Computed values

Task: estimate the B3LYP-D4/C-PCM with 12 explicit outer waters result for aqueous-phase [Nb(C$_{6}$H$_{5}$O$_{7}$)(OH)$_{3}$]− (octahedral, singlet, ligand bound by 1 alcohol O and 2 carboxyl O, protonated at carboxyl O; ligand, in any protonation state: citrate).
Answer: mean bond length from Nb to the ligand's alcohol O 1.957 Å, mean bond length from Nb to the ligand's carboxyl O 2.231 Å, mean bond length from Nb to hydroxide 1.895 Å, number of hydrogen bonds donated to the outer waters 3 and number of hydrogen bonds accepted from the outer waters 8